How well do first-principles methods describe β-Cr2N?

Lattice constant c. Calculations give 4.38 Å with DFT-r2SCAN and 4.358 Å with DFT-PBEsol. Measurements give 4.49 Å (hexagonal), 4.478 Å (hexagonal) and 4.469 Å (hexagonal).

Cohesive energy. Calculations give 4.9 eV/atom with DFT-PBE. Experiment gives 4.78 eV per atom (hexagonal, atomization enthalpy at 298 K, thermochemical cycle).

Young's modulus. Calculations give 404.4 GPa with DFT-PBEsol, 405 GPa with DFT-HSE06, 391.2 GPa with DFT-r2SCAN, 317 GPa with DFT-PBE and 291.4 GPa with MACE-MPA-0 (machine-learned potential). In the lab it is 313.8 GPa (hexagonal).

Formation energy. Calculations give -0.439 eV/atom with OFR2, -0.423 eV/atom with MACE-MPA-0 (machine-learned potential), -0.097 eV/atom with MS-B86bl, -0.522 eV/atom with DFT-PBE, -0.443 eV/atom with PET-OMat-S (machine-learned potential), -0.245 eV/atom with SCAN+rVV10, -0.393 eV/atom with RPA@r2SCAN, -0.536 eV/atom with DFT-PBEsol, -0.309 eV/atom with r2SCAN+rVV10, 0.41 eV/atom with DFT-HSE06, -0.697 eV/atom with DFT (LDA) and -0.252 eV/atom with DFT-r2SCAN. Experiment gives -30.8 kcal/mol, or -0.445 eV/atom (formation enthalpy, 298.15 K, combustion calorimetry), -114.22 kJ/mol, or -0.39461 eV/atom (formation enthalpy, 298 K), -25.2 kcal/mol, or -0.364 eV/atom (formation enthalpy, hexagonal) and -105.34 kJ/mol, or -0.36391 eV/atom (formation enthalpy, 298 K).

Band gap. Calculations give 0.00 eV with DFT-PBE, 0.00 eV with vdW-DF-cx, 0.00 eV with OFR2, 0.00 eV with PW91, 0.00 eV with DFT-PBEsol, 0.00 eV with rMS-RPBEl, 0.00 eV with r2SCAN-L, 0.00 eV with SCAN+rVV10, 0.00 eV with HSE12s, 0.00 eV with DFT-r2SCAN, 0.00 eV with DFT (LDA), 0.00 eV with LAK, 0.00 eV with DFT-HSE06 and 0.00 eV with rSCAN. Experiment gives 0 eV (metallic, no gap).

Lattice constant a. Calculations give 4.741 Å with DFT-r2SCAN and 4.718 Å with DFT-PBEsol. Measurements give 4.8 Å (N sites partially disordered), 4.752 Å and 4.81 Å (hexagonal).